Simulation summary

NH<sub>2</sub> dissociation to NH + H on Ir(211) with 9.1 preadsorbed NH per nm², 1.09 nm² cell | RPBE//rev-vdW-DF2 (remark: not checked against measurements; the layer rearranges into a higher form than its reference, and a lower one may exist) | reaction energy with each species adsorbed separately 0.64 eV
otherwise H-covered Ge(001)-2×1, with its top layer of Si, reaction Cl* + H* → HCl(g) (recombinative desorption) with one atom from each of two neighbouring top atoms that aren't dimerised (SiH-Cl and SiH-H), 2.56 nm² cell | rev-vdW-DF2//r2SCAN+rVV10 (remark: not checked against measurements) | E<sub>rxn</sub> to fully separated products 0.95 eV | reaction energy to the adsorbed products, before desorption 0.83 eV | desorption energy of the volatile product 0.12 eV